1. PdPb2 (I4/mcm), (101) surface, 11.1 Å film: DFT (r2SCAN) vacuum work function 4.0 eV
2. MoN (molybdenum mononitride) (P6₃/mmc, no. 194), (112̄0) facet, 7.1 Å film: DFT (PBEsol) average nearest-neighbor distance 2.087 Å, separation of the film's two opposite outermost atomic planes 5.549 Å, minimum distance between any two atoms 2.032 Å
3. Ga₄PAs₂Sb(010) surface (Cm, no. 8), 8.2 Å film: DFT (PBE) surface formation energy 0.5 J m⁻²
4. Mg₂VBr₆ (P3̄1m, no. 162), Cd replacing Mg (Cd_Mg), 1 in 6: DFT (r2SCAN) calculated maximum gap around the Fermi energy 1.952 eV, calculated occupied-unoccupied gap 1.952 eV
5. GeSi3O8 (P2/m), N substituting for O (site 4 of 4), 12.5% N: r²SCAN+rVV10 net magnetic moment of the simulation cell (spin only) 1 μ_B, maximum atom-resolved spin moment 0.600 μ_B
6. AlBAsSb(112̄0) surface (R3m, no. 160), 3.9 Å film: DFT (PBE) surface formation energy 0.6 J m⁻²
7. SnS (stannous sulfide) (Pnma, no. 62), (010) facet, 6.0 Å film: WC ionization energy 4.9 eV [experiment: SnS (Pnma): ionisation energy = 4.71 eV (single crystal, 300 K, XPS)]
8. MgZnW₂O₈ (P2, no. 3): hybrid DFT (HSE06) calculated maximum gap around the Fermi energy 4.545 eV, calculated occupied-unoccupied gap 4.545 eV
9. SrPbHfTiO6 (Pmmm): LDA+U (remark: doubtful: the cell and its end members may not have kept one structure) Sr₂HfTiO₆–Pb₂HfTiO₆ mixing energy (P4/mmm endmembers as reference) -0.754 meV/atom
10. In₂Ga₃Al₂As₇ (P1, no. 1), neutral In on the Al site (In_Al) (site 2 of 2), 28-atom cell: DFT (PBEsol) average displacement of first-nearest-neighbor atoms away from the defect site 0.129 Å, max. displacement of host atoms 0.140 Å
11. Ga4AlP5 (Imm2): PET-MAD-S 1.6 (machine-learned potential) softest optical mode frequency at q = 0 (negative if unstable) 80.68 cm-1
12. hexagonal FeTe (P63/mmc), (11-20) surface, 6.0 Å film: DFT (r2SCAN) (remark: doubtful: it includes the strain energy of another functional's geometry) surface formation energy 0.7 J m⁻²
13. Sr₂ZrTiO₆(100) surface (I4/m, no. 87), 8.4 Å film: DFT (PBEsol) surface formation energy 1.1 J m⁻²
14. alpha2-trititanium aluminide, neutral Al vacancy (V_Al), 24-atom cell: DFT (PBEsol) average displacement of first-nearest-neighbor atoms away from the defect site 0.017 Å, max. displacement of host atoms 0.023 Å
15. FeCoPtNi₉ (P3m1, no. 156): DFT (PBE) mass density 10.14 g/cc, average nearest-neighbor distance 2.485 Å, a-axis length 5.063 Å, c 6.183 Å, mean bond length at the Fe site for 12-fold coordination 2.521 Å, mean bond length at the Co site for 12-fold coordination 2.514 Å
16. Hg₄ZnS₅ (R3m, no. 160): r²SCAN+D3(BJ) (remark: doubtful: the gap is so narrow that the bands may be crossed or inverted) calculated direct band gap 0.058 eV
17. InGa₂Al₂P₅ (Cm, no. 8): GFN1-xTB (tight binding) G_H 36.49 GPa, Hill-averaged Young's modulus 93.46 GPa, highest phonon frequency at q = 0 for the cell used in the calculation 400.3 cm-1, Poisson's ratio (Hill) 0.281, Vickers hardness (empirical model) 5.510 GPa, longitudinal wave speed c_L in a polycrystal 5.923 km s⁻¹
18. Te₂GeO₆ (P2₁/c, no. 14), Cl replacing O (Cl_O) (site 2 of 3), 1 in 24: PBE+D3(BJ) net magnetic moment of the simulation cell (spin only) 1 μ_B, maximum atom-resolved spin moment 0.762 μ_B
19. Cu3Au-type PdAu₃, neutral Pd self-interstitial (Pdᵢ), 32-atom cell: DFT (PBE) max. displacement of host atoms 1.852 Å
20. orthorhombic perovskite strontium zirconium oxide(100) surface (Pnma, no. 62), 5.8 Å film: DFT (r2SCAN) (remark: doubtful: it includes the strain energy of another functional's geometry) surface formation energy 1.2 J m⁻²
21. InGaAl2AsSb3 (Pm): DFT (r2SCAN) highest phonon frequency at q = 0 for the cell used in the calculation 322.2 cm-1, Ga₂Al₂AsSb₃–In₂Al₂AsSb₃ mixing energy (Pm endmembers as reference) 6.485 meV/atom
22. CdZnSSe (Pmc21), (010) surface, 21.1 Å film: DFT (r2SCAN) electron affinity (EA) 4.1 eV
23. Li₂NbAsO₆ (R3, no. 146): AM05 calculated maximum gap around the Fermi energy 2.793 eV, calculated occupied-unoccupied gap 2.793 eV
24. TaNbWSe₄S₂ (Cm, no. 8), two-dimensional (2D) nanosheet, 1 layer: PBE+D3(BJ) formation energy per atom -0.8 eV atom⁻¹